First-principles data

rVV10 run on TiWC (P3m1, No. 156) finished: formation energy per atom = -0.44 eV/atom
PBE+D3(BJ) run on In2GaAlSb4 (Pm) (remark: doubtful: it includes the strain energy of another functional's geometry) finished: formation energy per atom = -0.06 eV/atom
GGA-PBEsol run on PbSc2ZrO6 (I-42m) finished: formation energy per atom = -2.89 eV/atom
GGA-PBEsol run on PtPdSi2 (P21/m, No. 11) finished: formation energy per atom = -0.70 eV/atom
LDA run on Zr2S3Se (P3m1) (remark: doubtful: it includes the strain energy of another functional's geometry) finished: formation energy per atom = -1.60 eV/atom
rSCAN run on ScIn2GaO6 (R3, No. 146) (remark: doubtful: it includes the strain energy of another functional's geometry) finished: formation energy per atom = -2.37 eV/atom
WC run on TaNbGa6 (P4/mmm, No. 123) (remark: doubtful: it includes the strain energy of another functional's geometry) finished: formation energy per atom = -0.28 eV/atom
GGA-PBEsol run on Li2SrTaNbO7 (P4/mmm, No. 123) finished: formation energy per atom = -2.84 eV/atom
rev-vdW-DF2 run on PdNb2S6 (C2/m) finished: formation energy per atom = -0.98 eV/atom
MACE-MPA-0 (machine-learned potential) run on TaNbN2 (P3m1, No. 156) finished: formation energy per atom = -0.81 eV/atom
GGA-PBE run on MoFeP2 (P-3m1, No. 164) finished: formation energy per atom = -0.54 eV/atom
AM05 run on Sr2ZrMnO6 (P4/mmm) (remark: not the ground state) finished: formation energy per atom = -2.83 eV/atom
MACE-MPA-0 (machine-learned potential) run on Na2BeSiO4 (Pc, No. 7) finished: formation energy per atom = -2.59 eV/atom
PBE+U run on Rb3MnO3 (P21/c) finished: formation energy per atom = -1.66 eV/atom
GGA-PBEsol run on Sc3YAl2N6 (C2/m, No. 12) finished: formation energy per atom = -1.63 eV/atom
GGA-PBE run on PdAu2 (Cmcm, No. 63) finished: formation energy per atom = -0.09 eV/atom
r²SCAN run on Al4AsP3 (P-43m, No. 215) finished: formation energy per atom = -0.71 eV/atom
GGA-PBEsol run on HfZrSiPd (Pm, No. 6) finished: formation energy per atom = -0.71 eV/atom
rSCAN run on Sr2ScNbO6 (P4/mmm, No. 123) finished: formation energy per atom = -3.33 eV/atom
GGA-PBE run on LuNiGa4 (Cmcm, No. 63) finished: formation energy per atom = -0.49 eV/atom
GGA-PBE run on GeZnO2 (P-4m2) finished: formation energy per atom = -1.00 eV/atom
GGA-PBE run on Na2In2O3Se (Imm2) finished: formation energy per atom = -1.26 eV/atom
BLYP run on TaCu (P-6m2, No. 187) finished: formation energy per atom = 0.22 eV/atom
GGA-PBEsol run on Na2SiBrI5 (I4mm, No. 107) finished: formation energy per atom = -0.84 eV/atom